First-principles data

| compound | system | method | remark | energy gained by moving H from an interstitial site 6.8 Å into 4H-SiC to the bound site, E_F at the gap centre of 4H-SiC [eV] | energy to release H into an interstitial site 6.8 Å into 4H-SiC, Fermi level at the 4H-SiC conduction-band minimum [eV] |
|---|---|---|---|---|---|
| C substituting for Si, plus added H, near the SiO2/4H-SiC(11-20) interface | 2.3 Å deep in the 4H-SiC, measured from interface 1 | HSE | one site in one model; not checked against measurements | 1.78 | 1.15 |